DFT results

formula	case	theory	remark	¹⁷O quadrupolar coupling constant C_Q [MHz]	EFG tensor asymmetry
a-InGaZnO4 cooled at a rate of 270 × 10¹² K/s	O atom (neighbours Zn at 1.93 Å (which has 4 O), Zn at 2.05 Å (4 O), In at 2.18 Å (6 O), In at 2.39 Å (6 O); 2.59 Å from the defect) at an O vacancy (charge 0; the missing O was bonded to 1 In, 1 Ga and 2 Zn; nearest metals Ga at 1.5 Å, Zn at 1.8 Å, In at 2.3 Å, Zn at 2.6 Å and Ga at 3.4 Å)	LAK on r2SCAN geometries	such values missed their lab check; a learned potential made the glass; the structure isn't a minimum in HSE06; includes a lasting rearrangement of the glass; the sign means little, as η is near 1	-1.22	0.98